Calculated properties

formula	symmetry	theory	spin-wave stiffness [meV Å²]	A_exch [pJ/m]
V₅Ru₄Rh	P4/mmm	r2SCAN meta-GGA	1340	20
Ba₂GaIrO₆	Fm3̄m	r2SCAN meta-GGA	166	1.0